Task: estimate the HSE06 hybrid DFT result for an intact Al–O bond close to the Al2O3/In0.5Ga0.5As(001) interface with As termination (1.7 Å into the amorphous Al2O3 from interface 1, the upper As-terminated (001) face of In0.5Ga0.5As against Al2O3, total charge 0, reaction: Al-O + H2 → Al-H + H-O) (remark: one path at one site in one model; may include a change elsewhere in the stack; not checked against measurements).
Answer: forward energy barrier 0.92 eV, activation energy of the reverse reaction 1.63 eV and total-energy change from initial to final state -0.71 eV

Task: estimate the HISS result for a Si dangling bond (backed by three Si, a centre of the Pb family) near the interface of SiO2 on Si0.75Ge0.25(110) coherently strained to Si (0.7 Å into the Si0.75Ge0.25 from interface 2, total charge -1, reaction: Si-H → H in one of that atom's back bonds) (remark: one path at one site in one model; a carrier stays in the bands, so the reacting atoms have another charge; the same calculation in HSE06 missed its lab check).
Answer: forward energy barrier 2.15 eV

Task: estimate the RPBE result for a normal Si-Si bond close to the Si(001)/SiO2 interface in model 2 (1.9 Å into the Si from interface 1, total charge 0, reaction: Si-Si + HF → Si-F + H-Si) (remark: one path at one site in one model; an end point may not be fully relaxed; the reactants have a lower arrangement; not checked against measurements).
Answer: forward energy barrier 1.42 eV and total-energy change from initial to final state -0.60 eV

Q: What does RPBE give for DB_Si (back-bonded to 1 Ge + 1 O + 1 Si) in the near-interface region of SiO2/Si0.5Ge0.5(001) with Si0.5Ge0.5 strained in plane to Si (0.7 Å into the Si0.5Ge0.5 from interface 2, total charge 0, reaction: Si-H → H in one of that atom's back bonds) (remark: one path at one site in one model; the same calculation in HSE06 missed its lab check)?
A: The forward energy barrier is 1.70 eV, the activation energy of the reverse reaction is 0.02 eV and the total-energy change from initial to final state is 1.67 eV.